Cl_i in amorphous InGaZnO4 with a low mass density of 4.75 g/cm³, at a site where it is a chloride anion at net charge -1, Cl bound to Zn neighbors at 2.36 and 2.37 Å, electron chemical potential at the CBM, μ_Cl = ½μ(Cl2)
functional: HSE06 (relaxed in HSE06)
remark: a learned potential made the glass; not checked against measurements; one site in one model
formation energy of the defect in the -1 charge state: -1.59 eV

O vacancy occupied by a single H atom in amorphous In-Ga-Zn-O (In:Ga:Zn = 1:1:4), Ga–H–Zn bridge in charge state +1, Ga–H 1.68 Å, H–Zn 1.73 Å, min. H···O separation 2.79 Å
functional: DFT (r2SCAN)
remark: a learned potential made the glass; this method's wavenumbers just missed their lab check
highest hydrogen mode frequency, harmonic: 1523 cm-1
Bader charge on H: -0.44 e

Si interstitial within a freestanding 2H-MoTe2 monolayer
functional: rev-vdW-DF2
remark: not checked against measurements
formation energy when neutral (from diamond-structure Si): 1.18 eV

single Hf atom on S-deficient freestanding monolayer 1T-SnS2, one S atom removed from the top surface, as adsorbed, incident from above
functional: r2SCAN+rVV10
Hirshfeld magnetic moment of Hf: 0.00 μ_B
net spin moment: 0 μ_B

AlN (wurtzite, compensated vacancies, cation sites 2.08% vacant, N sites 2.08% vacant), zero stress, Al47N47 supercell, homogeneous polarization switching via the layered hexagonal phase
functional: DFT (PBEsol)
remark: not checked against measurements
transition-state energy for polarization switching, relative to the initial polar state: 145.7 meV per formula unit
energy difference between the reversed and initial states at fixed dopant positions: -0.1 meV per formula unit

c-boron nitride, La at the B position (La_B), 1 × 10²⁰ neutral defects per cubic centimeter
functional: HSE06 (partly with r2SCAN force constants) + T-matrix and Boltzmann transport
remark: the same calculation in r2SCAN missed its lab check; from a small supercell, whose images affect the defect strongly
phonon thermal conductivity at 300 K with mean free paths limited to 20 nm by boundary scattering: 53.7 W/m·K
phonon thermal conductivity at 300 K with mean free paths limited to 100 nm by boundary scattering: 123 W/m·K
phonon thermal conductivity at 300 K with mean free paths limited to 1000 nm by boundary scattering: 193 W/m·K

a-SiO2 (4.1 OH/nm²), reaction O-H* + HfCl4 → O-HfCl3* + HCl at a full inhibitor layer of bis(dimethylamino)dimethylsilane (bound by SiMe2(NMe2)2 + H* → SiC4H12N* + C2H7N; 2.1 per nm²), less one molecule per cell,, lateral cell area: 1.45 nm²
functional: r2SCAN+rVV10
remark: not checked against measurements; one patch of a glass that a learned potential made; the reference layer relaxed to a lower form; the slab has a lower form
reaction energy to the fully separated products, referenced to the separated reactants: -0.53 eV

atomic H adsorbed on fluorinated α-Al2O3(0001), with 5.1 terminal F and 5.1 bridging F per nm², coverage of 0.73 nm⁻²
functional: r2SCAN+rVV10
surface distortion energy: 0.05 eV
interaction energy between the deformed adsorbate and the deformed surface: -0.19 eV
change in nonlocal dispersion energy on adsorption: -0.05 eV
change in vibrational zero-point energy (ZPE) due to adsorption: 0.06 eV
highest normal-mode wavenumber of the adsorbate in the harmonic approximation: 420 cm-1

a-HfO2 (6.7 OH/nm²), reaction [C6H6N]* + MoO2Cl2 → Cl* + [C6H6N]MoO2Cl at a full inhibitor layer of aniline (bound by aniline + OH* → C6H6N* + H2O; 4.2 per nm²), less one molecule per cell,, 1.19 nm² slab cell, gas phase at 10 Pa
functional: transition-state theory on HSE06-D3(BJ)//r2SCAN+rVV10
remark: not checked against measurements; from a constrained structure, not a true saddle; one patch of a glass that a learned potential made; the constraint may raise the top; with estimated vibrations
log10 of the rate constant from the adsorbed state in s⁻¹ at 400 °C: 3.6

the gas-phase dissociative ionization e⁻ + CClI2 → CI2 + Cl⁺ + 2 e⁻
functional: ωB97M-V//ωB97X-D3(BJ)
remark: not checked against measurements
thermochemical threshold at 0 K: 16.16 eV

AlP (aluminum phosphide) (F-43m), substitutional As on the Al site at the (111) intrinsic stacking fault, net charge 0 e
functional: HSE06 on r2SCAN geometries (VASP)
remark: not checked against measurements
segregation energy at the site closest to the fault plane (negative = bound): -0.139 eV

gaseous Mo(CO)(PMe3), name: carbonyl(trimethylphosphine)molybdenum
functional: ωB97M-V without VV10//ωB97X-D3(BJ)
remark: not checked against measurements
mean electronic polarisability at zero frequency: 21.1 Å³